Simulation summary

B7N5P2 (#119), at a pressure of 10 GPa by DFT (r2SCAN) -> lattice parameter a 2.719 Å, c-axis lattice parameter 27.10 Å, D_calc 3.443 g/cm³, avg. NN distance rNN 1.641 Å, smallest first-neighbour distance of nitrogen 1.606 Å, maximum distance from N to its first-shell neighbors 1.610 Å
RuY2P (#38) by PBEsol+DMFT -> largest lasting magnetic moment of any d shell in the paramagnetic regime 0.062 Bohr magnetons, maximum short-time (τ = 0) d-shell moment 1.467 Bohr magnetons, QP mass enhancement 1.064
Ba2SrW2O9 (R-3m) by MACE-MPA-0+D3(BJ) (machine-learned potential) -> average volume per atom 14 Å³/atom
MoSrSe4 (#88) by DFT (r2SCAN) -> formation energy -0.9 eV atom⁻¹
InAsS4 (#82) by DFT (PBEsol) -> theoretical bandgap energy 1.7 eV
Sn3Ni2 (#164), fixed Ni2In3 cell by r²SCAN+rVV10 -> near-Fermi-level density of states (DOS, window half-width ≈ 0.2 eV) 0.464 states/eV per atom
Pt3Mo (#221), fixed CrPt3 cell by LAK -> magnetization M 0.6 μB per atom
GaAlBaSe4 (#40), uniaxially strained by -1.5% along [001] by DFT (PBEsol) -> E_strain 1.375 meV per atom, uniaxial tensile stress (negative in compression) -1.043 GPa
Al2CuSe3I (#8), at a pressure of 2 GPa by DFT (r2SCAN) -> maximum distance from Al to its first-shell neighbors 2.515 Å, relative volume change -4.182 %
Rb2AuI (R-3m) by GAM -> wavenumber of the lowest-lying optical phonon at the Brillouin zone centre (negative if imaginary) 39.38 cm-1, mean clamped-ion dielectric constant 3.099, polarization-averaged long-wavelength refractive index 1.760, optical birefringence (extraordinary minus ordinary) -0.011
B2 RhAl (Pm-3m) by HSE12 -> average volume per atom 13 Å³/atom
ordered Cd0.2Hg0.8Se (#44) by DFT (r2SCAN) (remark: doubtful) -> directionally averaged lattice thermal conductivity κL at 300 K 0.543 W/m·K, lattice thermal conductivity (κxx + κyy + κzz)/3 at 300 K with one isotope per element 0.544 W/m·K
B4 MgSe, uniaxial ε_[11-20] = +1.5%, ε⊥ = 0 by DFT-LDA -> E_strain 1.263 meV per atom, uniaxial tensile stress (negative in compression) 1.074 GPa
PbHg4SeTe4 (R3m), on the lattice of CdHg4SeTe4 by hybrid DFT (HSE06) -> theoretical Eg^dir 0.475 eV
InCu6Li (#187) by r²SCAN-L -> near-Fermi-level density of states (DOS, window half-width ≈ 0.2 eV) 0.228 states/eV per atom
Hf2CN4 (#164) by DFT (r2SCAN) -> average volume per atom 12 Å³/atom
CoAl7 (Fm-3m) by hybrid DFT (HSE06) -> theoretical bandgap energy 0.0 eV
Sb2O3 (#14), -1.2% (010) biaxial strain by r²SCAN+D3(BJ) (remark: doubtful: it relaxed to a cell whose proportions differ from the given one's by over 8%) -> mean biaxial stress (tension positive) -1.040 GPa
Ir2NiSi6 (P-3m1), on the lattice of Co2NiSi6 by mBEEF -> near-Fermi-level density of states (DOS, window half-width ≈ 0.2 eV) 0.190 states/eV per atom
AlIn3As2Sb2 (#25), uniaxially strained by +2% along [010] by DFT (PBEsol) -> E_strain 2.485 meV per atom, uniaxial tensile stress (negative in compression) 1.325 GPa
ReB2 (#166) by DFT (r2SCAN) -> wavenumber of the lowest-lying optical phonon at the Brillouin zone centre (negative if imaginary) 91.74 cm-1
AlAg2Ca3 (#65) by PET-MAD-S 1.6 (machine-learned potential) -> Hill shear modulus 21.65 GPa, Young's modulus (Voigt–Reuss–Hill average) 55.41 GPa, νH 0.280, isotropic aggregate VP 4.216 km/s, transverse acoustic velocity vT in polycrystalline form 2.331 km/s, Debye temperature ΘD from the average sound velocity 263.7 K
Ru3Nb2La (#123), +2.4% (100) biaxial strain by SevenNet-0 (machine-learned potential) -> wavenumber of the lowest-lying optical phonon at the Brillouin zone centre (negative if imaginary) 35.01 cm-1
Rb5BrI4 (I4/mmm) by PBEsol+D3(BJ) -> conduction-band effective mass 0.33 m_0
IrLaCaSr2 (#123) by HISS -> wavenumber of the lowest-lying optical phonon at the Brillouin zone centre (negative if imaginary) 46.53 cm-1
IrF3 (#167) by DFT (r2SCAN) -> Hill shear modulus 29.60 GPa, Young's modulus (Voigt–Reuss–Hill average) 77.69 GPa, elastic stiffness constant C11 102.4 GPa, elastic stiffness constant C12 39.37 GPa, elastic stiffness constant C13 60.80 GPa, elastic stiffness constant C33 97.70 GPa
antiperovskite ZnCu3N by HSE03 -> theoretical bandgap energy 0.0 eV
CoHfGe (#129) by BEEF-vdW -> near-Fermi-level density of states (DOS, window half-width ≈ 0.2 eV) 0.814 states/eV per atom
ZrSb2O6F2 (#164) by SevenNet-0+D3(BJ) (machine-learned potential) -> Hill shear modulus 24.87 GPa, Young's modulus (Voigt–Reuss–Hill average) 63.60 GPa, elastic stiffness constant C11 148.7 GPa, elastic stiffness constant C12 73.71 GPa, elastic stiffness constant C13 29.57 GPa, elastic stiffness constant C33 29.98 GPa
Li2GeSe2Te (Imm2), +3% biaxial strain in the (001) plane, other dimensions held by DFT (PBEsol) -> wavenumber of the lowest-lying optical phonon at the Brillouin zone centre (negative if imaginary) 56.43 cm-1
La2PTe (#166) by DFT (PBEsol) -> wavenumber of the lowest-lying optical phonon at the Brillouin zone centre (negative if imaginary) 103.0 cm-1, phonon-limited basal-plane resistivity at 300 K 22.35 μΩ-cm, ρph(300 K) along c 41.86 μΩ-cm, λ 0.251, mean free path of electrons at 300 K 8.739 nm
MgS (P63mc), started as P63mc by DFT (PBEsol) -> transverse acoustic velocity vT in polycrystalline form 2.953 km/s, Debye temperature ΘD from the average sound velocity 350.4 K